ordered Ge0.75Si0.25O2 [No. 71] by PBE => calculated band gap 1.91 eV
Zr3Ge3N8 [No. 146] by r²SCAN+rVV10 => calculated band gap 2.59 eV
SrN2 [No. 139], in the CaN2 lattice by RPBE => density of states within about 0.2 eV of the Fermi level 0.466 states/eV per atom, mean Fermi velocity 5.576 10⁵ m/s
HfZr2SiO8 [No. 115] by PET-OMat-S (machine-learned potential) => lowest optical phonon at the zone centre (negative if imaginary) -214.3 cm⁻¹